DFT (PBEsol) gives BaVH6 in R-3 a magnetic moment of 0.13 μB per atom.
DFT (PBEsol) gives BaCo2GaAs in Cmme (spins ferromagnetic) a magnetic moment of 0.02 μB per atom.
DFT (PBEsol) predicts that Gd2Zn2In in P4/mbm has a magnetic moment of 3.01 μB per atom.
DFT-LDA predicts that manganese(II) telluride in P6_3/mmc (remark: not the ground state; doubtful: it relaxed to a cell whose proportions differ from the given one's by over 8%) has a magnetic moment of 0.00 μB per atom.
v2-sregTM predicts that Co2Ga2Se5 in P-3m1 has a magnetic moment of 0.22 μB per atom.
MN15-L gives antifluorite potassium hexabromoosmate(IV) a magnetic moment of 0.22 μB per atom.
r2SCAN meta-GGA gives HoCoC in P42/mmc (at 5 GPa) a magnetic moment of 1.56 μB per atom.
SOGGA gives vanadium dioxide in Fmm2 a magnetic moment of 0.19 μB per atom.
HSE12s gives CsTmS2 in P63/mmc a magnetic moment of 0.50 μB per atom.
AM05 predicts that chromium monocarbide in Fm-3m (-2% biaxial strain in the (001) plane) (remark: doubtful) has a magnetic moment of 0.00 μB per atom.
r2SCAN meta-GGA predicts that Ba2PVN4 in P4mm has a magnetic moment of 0.13 μB per atom.
DFT-LDA gives FePt4AgGa2 in P4/mmm (remark: not the ground state) a magnetic moment of 0.42 μB per atom.